Compound  Case  Functional  Remark  Result
Na-doped antipolar orthorhombic Pbca HfO₂ with 6.25% Na on the cation sites and 4.69% charge-compensating O vacancies on the O sites  fully relaxed, single Hf₃₀Na₂O₆₁ SQS  HSE06 on r²SCAN+rVV10 geometries  not checked against measurements  theoretical bandgap energy (counting any defect levels) 5.64 eV
Cd-doped wurtzite ZnO with Cd on 8.33% of cation sites  (0001) film with ε_xx = ε_yy = -3% in the film plane, one Zn₄₄Cd₄O₄₈ SQS supercell, all dipoles reversed together via the layered hexagonal structure  HSE06 on r²SCAN+rVV10 geometries  -  theoretical bandgap energy (at the transition state) 2.27 eV
HfS₂ monolayer on a polar CuGaP₂Se₆ monolayer  √3×√3/1×1 supercell, twist angle 30°, polar layer strained to match, its polarization pointing toward HfS₂, which is on its Cu side  HSE06 on r²SCAN+rVV10 geometries  not checked against measurements  theoretical bandgap energy 1.10 eV
polar orthorhombic (Pca21) HfO2 with Gd on 6.25% of the cation sites and compensating vacancies on 1.56% of the O sites  (001) film at -2% biaxial strain, one quasi-random Hf30Gd2O63 cell, lowest unconstrained path found for polarization reversal in 32 formula units  HSE06 on r²SCAN+rVV10 geometries  4f levels left out  theoretical bandgap energy (at the transition state) 5.11 eV
lithium and tantalum co-doped GaN, hexagonal BN-like polymorph with planarity enforced, 4.17% and 4.17% of cation sites respectively  fully relaxed, single Ga₄₄Li₂Ta₂N₄₈ SQS  HSE06 on r²SCAN+rVV10 geometries  this method missed its lab check  theoretical bandgap energy (counting any defect levels) 2.56 eV
Pbcn HfO₂ with 3.12% of the O sites vacant (uncompensated)  lattice-matched to the (001) plane of the polar phase at -2% biaxial strain, in its own lowest-energy orientation, Hf₃₂O₆₂ supercell  r²SCAN+rVV10  not checked against measurements  theoretical bandgap energy (counting any defect levels) 1.43 eV
Sc-doped antipolar orthorhombic Pbca Hf₀.₇₅Zr₀.₂₅O₂ with 12.5% Sc on the cation sites and 3.12% charge-compensating O vacancies on the O sites  fully relaxed, single Hf₂₁Zr₇Sc₄O₆₂ SQS  r²SCAN  not checked against measurements  theoretical bandgap energy (counting any defect levels) 4.16 eV
P21/c ZrO₂ co-doped with 6.25% V on the cation sublattice and 3.12% N on the anion sublattice  fully relaxed, single Zr₃₀V₂O₆₂N₂ SQS  HSE06 on r²SCAN+rVV10 geometries  not checked against measurements  theoretical bandgap energy (counting any defect levels) 3.93 eV
Sr-doped layered hexagonal Zn₀.₆₇Mg₀.₃₃O (16.7% of cation sites, layers held flat)  fully relaxed, single Zn₂₄Mg₁₆Sr₈O₄₈ SQS  HSE06 on r²SCAN+rVV10 geometries  this method missed its lab check  theoretical bandgap energy (counting any defect levels) 3.28 eV
polar Pca2₁ HfO₂ containing In on 6.25% of cation sites together with compensating O-site vacancies on 1.56% of O sites  epitaxially strained to the (001) plane of the polar phase at +2% biaxial strain, in its own lowest-energy orientation, single Hf₃₀In₂O₆₃ SQS  r²SCAN  not checked against measurements  theoretical bandgap energy (counting any defect levels) 4.01 eV
In-doped layered hexagonal GaN (8.33% of cation sites, layers held flat)  on a wurtzite-phase (0001) template at -3% epitaxial strain, single quasirandom Ga₄₄In₄N₄₈ supercell  HSE06 on r²SCAN+rVV10 geometries  this method missed its lab check  theoretical bandgap energy (counting any defect levels) 2.40 eV
Sc/P co-substituted Pca2₁ Hf₀.₅Zr₀.₅O₂ (Sc on 3.12% of cation sites, P on 3.12% of cation sites)  zero stress, single Hf₁₅Zr₁₅ScPO₆₄ SQS, lowest-energy unconstrained switching path found, 32 f.u. reversed  HSE06 on r²SCAN+rVV10 geometries  -  theoretical bandgap energy (at the transition state) 5.61 eV
layered hexagonal AlN (held flat) where O fills 6.25% of the anion sites and compensating vacancies fill 2.08% of the cation sites  clamped to the wurtzite phase's (0001) plane at -3% biaxial strain, Al47N45O3 cell  HSE06 on r²SCAN+rVV10 geometries  this method missed its lab check  theoretical bandgap energy (counting any defect levels) 5.10 eV
La/Ta co-substituted Pca2₁ HfO₂ (La on 6.25% of cation sites, Ta on 6.25% of cation sites)  -2% biaxially strained (001) film, disorder represented by a single Hf₂₈La₂Ta₂O₆₄ SQS, concerted polarization flip via Pbcm as the oxygens pass between cations from one side of their plane to the other  HSE06 on r²SCAN+rVV10 geometries  -  theoretical bandgap energy (at the transition state) 5.15 eV
polar Pca2₁ Hf₀.₇₅Zr₀.₂₅O₂ containing Al on 6.25% of cation sites together with compensating O-site vacancies on 1.56% of O sites  zero stress, one Hf₂₃Zr₇Al₂O₆₃ SQS supercell, coherent switching path through the t-phase  HSE06 on r²SCAN+rVV10 geometries  the tetragonal structure is distorted  theoretical bandgap energy (at the transition state) 5.29 eV
rock salt GaN with Be on 4.17% of the cation sites and Hf on 4.17% of the cation sites  stress-free, one quasi-random Ga44Be2Hf2N48 cell  GGA-PBEsol  the same calculation in HSE06 missed its lab check  theoretical bandgap energy (counting any defect levels) 0.77 eV
polar Pca2₁ ZrO₂ containing Nd on 6.25% of cation sites together with compensating O-site vacancies on 1.56% of O sites  (001) film, 0% epitaxial strain, one Zr₃₀Nd₂O₆₃ SQS supercell  GGA-PBEsol  not checked against measurements; 4f levels left out  theoretical bandgap energy (counting any defect levels) 3.33 eV
CdCl₂ on ZrSe₂ (antiparallel heterobilayer, AbC BaC stacking)  bottom-up stacking notation, uppercase anions, strained into a commensurate 1×1 cell  HSE06 on r²SCAN+rVV10 geometries  not checked against measurements  theoretical bandgap energy 1.22 eV
WSSe/WSSe bilayer (AbA BcB, bottom layer S-W-Se, top layer Se-W-S, both read upward)  strain: -4% biaxial, stacking order: bottom → top, anions: uppercase  optB86b-vdW  not checked against measurements  theoretical bandgap energy 1.33 eV
a bilayer of GaSe-type GaInS2 (S-In-Ga-S from the bottom) on HfSe2 in AbC BaaB stacking  sites lettered from the bottom, anions in capitals, strained to a common lattice  HSE06 on r²SCAN+rVV10 geometries  not checked against measurements  theoretical bandgap energy 1.19 eV
polar Pca2₁ HfO₂ containing Gd on 12.5% of cation sites together with compensating O-site vacancies on 3.12% of O sites  -2% biaxially strained (001) film, disorder represented by a single Hf₂₈Gd₄O₆₂ SQS, concerted polarization flip via Pbcm as the oxygens pass between cations from one side of their plane to the other  HSE06 on r²SCAN+rVV10 geometries  4f levels left out  theoretical bandgap energy (at the transition state) 4.55 eV
layered hexagonal (held flat) Zn0.67Mg0.33O with Al on 12.5% of the cation sites and compensating vacancies on 6.25% of the cation sites  stress-free, one quasi-random Zn23Mg16Al6O48 cell  GGA-PBEsol  the same calculation in HSE06 missed its lab check  theoretical bandgap energy (counting any defect levels) 1.53 eV
sphalerite-type Al₀.₇₅Sc₀.₂₅N with Mg and Si occupying 4.17% and 4.17% of the cation sublattice, respectively  fully relaxed, single Al₃₂Sc₁₂Si₂Mg₂N₄₈ SQS  HSE06 on r²SCAN+rVV10 geometries  this method missed its lab check  theoretical bandgap energy (counting any defect levels) 3.71 eV
magnesium and zirconium co-doped AlN, hexagonal BN-like polymorph with planarity enforced, 16.7% and 16.7% of cation sites respectively  on a wurtzite-phase (0001) template at +2% epitaxial strain, single quasirandom Al₃₂Mg₈Zr₈N₄₈ supercell  HSE06 on r²SCAN+rVV10 geometries  this method missed its lab check  theoretical bandgap energy (counting any defect levels) 1.69 eV
o-Hf₀.₅Zr₀.₅O₂ (Pca2₁, polar) with 3.12% of O sites vacant and uncompensated  +2% biaxially strained (111) film, disorder represented by a single Hf₁₆Zr₁₆O₆₂ SQS, concerted polarization flip via Pbcm as the oxygens pass between cations from one side of their plane to the other  HSE06 on r²SCAN+rVV10 geometries  -  theoretical bandgap energy (at the transition state) 2.51 eV
antipolar orthorhombic (Pbca) ZrO2 with Mg on 3.12% of the cation sites and W on 3.12% of the cation sites  stress-free, one quasi-random Zr30MgWO64 cell  HSE06 on r²SCAN+rVV10 geometries  not checked against measurements  theoretical bandgap energy (counting any defect levels) 3.97 eV
rock salt Al0.75Sc0.25N with Zn on 4.17% of the cation sites and Zr on 4.17% of the cation sites  stress-free, one quasi-random Al32Sc12Zr2Zn2N48 cell  DFT-LDA  the same calculation in HSE06 missed its lab check  theoretical bandgap energy (counting any defect levels) 1.30 eV
antipolar Pbca phase of HfO₂ with Ga and V substituted on 9.38% and 9.38% of the cation sites, respectively  fully relaxed, single Hf₂₆Ga₃V₃O₆₄ SQS  HSE06 on r²SCAN+rVV10 geometries  not checked against measurements  theoretical bandgap energy (counting any defect levels) 3.14 eV
Ba/Ta co-doped tetragonal HfO₂ (P42/nmc) with 3.12% Ba and 6.25% Ta on the cation sites  fully relaxed, single Hf₂₉Ta₂BaO₆₄ SQS  HSE06 on r²SCAN+rVV10 geometries  not checked against measurements; the tetragonal cell is distorted, and is tetragonal only on average  theoretical bandgap energy (counting any defect levels) 5.41 eV
Zn/Mo co-doped tetragonal ZrO₂ (P42/nmc) with 6.25% Zn and 6.25% Mo on the cation sites  fully relaxed, single Zr₂₈Zn₂Mo₂O₆₄ SQS  HSE  not checked against measurements; the tetragonal cell is distorted, and is tetragonal only on average  theoretical bandgap energy (counting any defect levels) 3.69 eV
wurtzite AlN with Y on 16.7% of the cation sites, with the dopants filling whole columns along c  stress-free, Al40Y8N48 cell, uniform polarization reversal through the layered hexagonal structure  HSE06 on r²SCAN+rVV10 geometries  -  theoretical bandgap energy (at the transition state) 2.74 eV
polar orthorhombic (Pca21) ZrO2 with Zn on 3.12% of the cation sites and compensating vacancies on 1.56% of the O sites  (111) film at +2% biaxial strain, one quasi-random Zr31ZnO63 cell, uniform polarization reversal with the polar and spacer layers swapping roles  HSE06 on r²SCAN+rVV10 geometries  -  theoretical bandgap energy (at the transition state) 5.26 eV